First-principles data

Co3Ni7 [C2/m] | r2SCAN, for the best-conducting or the mean polarisation (remark: above a zero of ε1 at 5.97 eV that is too damped to count) | E_pl of the lowest plasmon mode (best-conducting or average polarization) 11.60 eV
La2C3 [No. 220] | r2SCAN, for the best-conducting or the mean polarisation (remark: above a zero of ε1 at 2.11 eV that is too damped to count) | E_pl of the lowest plasmon mode (best-conducting or average polarization) 12.84 eV
Ba4Sn9Bi3 [No. 194] | r2SCAN+rVV10, for the best-conducting or the mean polarisation | E_pl of the lowest plasmon mode (best-conducting or average polarization) 11.40 eV
Ni3GeS [No. 26] | r2SCAN+rVV10, for the best-conducting or the mean polarisation (remark: above a zero of ε1 at 1.36 eV that is too damped to count) | E_pl of the lowest plasmon mode (best-conducting or average polarization) 20.08 eV
Pm4HgS2 [Cmcm] | r2SCAN+rVV10, for the best-conducting or the mean polarisation (remark: above a zero of ε1 at 3.31 eV that is too damped to count) | E_pl of the lowest plasmon mode (best-conducting or average polarization) 12.94 eV
Nb6GaC4 [Cmcm] | r2SCAN, for the best-conducting or the mean polarisation (remark: above a zero of ε1 at 0.42 eV that is too damped to count) | E_pl of the lowest plasmon mode (best-conducting or average polarization) 21.94 eV
Ti4Zn2O [C2/m], wavelength: 555, thickness: 200 | PBEsol, for the best-conducting or the mean polarisation (remark: above a zero of ε1 at 2.45 eV that is too damped to count) | E_pl of the lowest plasmon mode (best-conducting or average polarization) 15.37 eV
ZrVN [No. 129] | r2SCAN, for the best-conducting or the mean polarisation (remark: above a zero of ε1 at 1.62 eV that is too damped to count) | E_pl of the lowest plasmon mode (best-conducting or average polarization) 15.97 eV
Ta3GaC2 [No. 194] | r2SCAN, for the best-conducting or the mean polarisation (remark: above a zero of ε1 at 0.22 eV that is too damped to count) | E_pl of the lowest plasmon mode (best-conducting or average polarization) 22.61 eV
SnSbSe3 [No. 160], wavelength: 633, thickness: 10 | r2SCAN+rVV10, for the best-conducting or the mean polarisation (remark: above a zero of ε1 at 0.49 eV that is too damped to count) | E_pl of the lowest plasmon mode (best-conducting or average polarization) 17.36 eV
Ti5VC3 [No. 12] | r2SCAN, for the best-conducting or the mean polarisation (remark: above a zero of ε1 at 1.00 eV that is too damped to count) | E_pl of the lowest plasmon mode (best-conducting or average polarization) 9.52 eV
Hf2Se [No. 58] | r2SCAN, for the best-conducting or the mean polarisation (remark: above a zero of ε1 at 1.23 eV that is too damped to count) | E_pl of the lowest plasmon mode (best-conducting or average polarization) 20.04 eV
ZrNbC2 [No. 166] | r2SCAN, for the best-conducting or the mean polarisation (remark: above a zero of ε1 at 1.71 eV that is too damped to count) | E_pl of the lowest plasmon mode (best-conducting or average polarization) 17.10 eV
Au3TiTe4 [P-43m] | r2SCAN, for the best-conducting or the mean polarisation (remark: above a zero of ε1 at 0.87 eV that is too damped to count) | E_pl of the lowest plasmon mode (best-conducting or average polarization) 14.61 eV
Nd2BiO2 [I4/mmm] | r2SCAN, for the best-conducting or the mean polarisation | E_pl of the lowest plasmon mode (best-conducting or average polarization) 2.15 eV
In2BiTe [No. 166] | r2SCAN+rVV10, for the best-conducting or the mean polarisation (remark: above a zero of ε1 at 1.25 eV that is too damped to count) | E_pl of the lowest plasmon mode (best-conducting or average polarization) 13.63 eV
BaSn3 [No. 194] | r2SCAN, for the best-conducting or the mean polarisation | E_pl of the lowest plasmon mode (best-conducting or average polarization) 11.15 eV
Hf2ZrGe2 [P4/mbm] | r2SCAN, for the best-conducting or the mean polarisation (remark: above a zero of ε1 at 1.16 eV that is too damped to count) | E_pl of the lowest plasmon mode (best-conducting or average polarization) 18.27 eV
Cr3TiN4 [Pm-3m] | r2SCAN, for the best-conducting or the mean polarisation (remark: above a zero of ε1 at 1.24 eV that is too damped to count) | E_pl of the lowest plasmon mode (best-conducting or average polarization) 11.90 eV
Hf2Sb3Te [Cm] | r2SCAN+rVV10, for the best-conducting or the mean polarisation (remark: above a zero of ε1 at 0.67 eV that is too damped to count) | E_pl of the lowest plasmon mode (best-conducting or average polarization) 17.63 eV
NbCrGe [No. 189] | r2SCAN+rVV10, for the best-conducting or the mean polarisation (remark: above a zero of ε1 at 0.49 eV that is too damped to count) | E_pl of the lowest plasmon mode (best-conducting or average polarization) 20.15 eV
La2Ni4CuSb3 [P-4m2] | r2SCAN, for the best-conducting or the mean polarisation (remark: above a zero of ε1 at 1.17 eV that is too damped to count) | E_pl of the lowest plasmon mode (best-conducting or average polarization) 13.85 eV
Sb4AsSe7 [No. 164] | r2SCAN, for the best-conducting or the mean polarisation (remark: above a zero of ε1 at 0.41 eV that is too damped to count) | E_pl of the lowest plasmon mode (best-conducting or average polarization) 18.22 eV
Th3Si2 [No. 127] | r2SCAN, for the best-conducting or the mean polarisation (remark: above a zero of ε1 at 1.00 eV that is too damped to count) | E_pl of the lowest plasmon mode (best-conducting or average polarization) 14.70 eV
Zr2Zn [No. 139] | r2SCAN, for the best-conducting or the mean polarisation (remark: above a zero of ε1 at 0.68 eV that is too damped to count) | E_pl of the lowest plasmon mode (best-conducting or average polarization) 15.83 eV
Nb3As [P42/n] | r2SCAN, for the best-conducting or the mean polarisation (remark: above a zero of ε1 at 1.38 eV that is too damped to count) | E_pl of the lowest plasmon mode (best-conducting or average polarization) 21.35 eV
Y3GaO [Pnma], wavelength: 555, thickness: 200 | r2SCAN, for the best-conducting or the mean polarisation (remark: above a zero of ε1 at 0.58 eV that is too damped to count) | E_pl of the lowest plasmon mode (best-conducting or average polarization) 13.13 eV
LaNbSi3 [No. 194] | r2SCAN, for the best-conducting or the mean polarisation (remark: above a zero of ε1 at 0.59 eV that is too damped to count) | E_pl of the lowest plasmon mode (best-conducting or average polarization) 16.12 eV
Ba12In3O4 [Im-3] | r2SCAN+rVV10, for the best-conducting or the mean polarisation (remark: above a zero of ε1 at 0.37 eV that is too damped to count) | E_pl of the lowest plasmon mode (best-conducting or average polarization) 5.99 eV
Ti2Ni2Sn [No. 136] | r2SCAN+rVV10, for the best-conducting or the mean polarisation (remark: above a zero of ε1 at 0.24 eV that is too damped to count) | E_pl of the lowest plasmon mode (best-conducting or average polarization) 16.36 eV
Pr3Pd2Ge3 [Cmcm] | r2SCAN, for the best-conducting or the mean polarisation (remark: above a zero of ε1 at 0.70 eV that is too damped to count) | E_pl of the lowest plasmon mode (best-conducting or average polarization) 14.02 eV
NbIr2 [I41/amd] | r2SCAN, for the best-conducting or the mean polarisation (remark: above a zero of ε1 at 0.72 eV that is too damped to count) | E_pl of the lowest plasmon mode (best-conducting or average polarization) 13.74 eV